We ran Slack's formula on r2SCAN+rVV10's elastic constants on Ba3HfSnSe4S3 in P63 and found that its lattice thermal conductivity at 300 K by Slack's formula is 0.9 W/(m K).